DFT results

Q: What does GGA-PBE give for Ba2Ti2Fe2As4O (space group I4/mmm) (+3.6% biaxial strain in the (001) plane, other dimensions held) (remark: doubtful)?
A: The mean distance to the closest neighbouring atom is 2.565 Å, the minimum distance from O to its nearest neighbors is 2.090 Å and the maximum distance from O to its first-shell neighbors is 2.090 Å.